{"compound": "Li2NiPt6Ga3", "space_group": "I4/mmm", "method": "DFT-PBEsol", "theoretical density [g/cm³]": 14.93, "E_compound − E_competing phases [meV/atom]": 3, "electronic DOS g(EF) [per eV per atom]": 0.46}
{"compound": "WRe3C2", "space_group": "P-6m2", "method": "DFT-r2SCAN", "theoretical density [g/cm³]": 18.12, "E_compound − E_competing phases [meV/atom]": 14, "cohesive energy Ec [eV per atom]": 7.72, "electronic DOS g(EF) [per eV per atom]": 0.23}
{"compound": "Y3Ni2Al3O12 (yttrium nickel aluminum oxide)", "space_group": "#230", "method": "DFT-r2SCAN", "theoretical density [g/cm³]": 4.89, "cohesive energy Ec [eV per atom]": 6.23}
{"compound": "CrBi3As (chromium bismuth arsenide)", "space_group": "#9", "method": "r2SCAN+rVV10", "theoretical density [g/cm³]": 8.68, "E_compound − E_competing phases [meV/atom]": 310, "cohesive energy Ec [eV per atom]": 2.74, "electronic DOS g(EF) [per eV per atom]": 0.33}
{"compound": "ZnPdGa2Te5", "space_group": "P3m1", "method": "r2SCAN+rVV10", "theoretical density [g/cm³]": 6.09, "E_compound − E_competing phases [meV/atom]": 100, "cohesive energy Ec [eV per atom]": 3.09, "electronic DOS g(EF) [per eV per atom]": 0.30}
{"compound": "Os2HfGe (osmium hafnium germanide)", "space_group": "#225", "method": "DFT-r2SCAN", "theoretical density [g/cm³]": 17.06, "E_compound − E_competing phases [meV/atom]": 187, "cohesive energy Ec [eV per atom]": 6.93, "electronic DOS g(EF) [per eV per atom]": 0.03}
{"compound": "Hf2Ni9Ge (hafnium nickel germanide)", "space_group": "#123", "method": "DFT-r2SCAN", "theoretical density [g/cm³]": 10.99, "E_compound − E_competing phases [meV/atom]": 19, "cohesive energy Ec [eV per atom]": 5.27, "electronic DOS g(EF) [per eV per atom]": 0.15}
{"compound": "Bi3GaTe6 (bismuth gallium telluride)", "space_group": "#164", "method": "r2SCAN+rVV10", "theoretical density [g/cm³]": 7.63, "E_compound − E_competing phases [meV/atom]": 132, "cohesive energy Ec [eV per atom]": 2.73, "electronic DOS g(EF) [per eV per atom]": 0.09}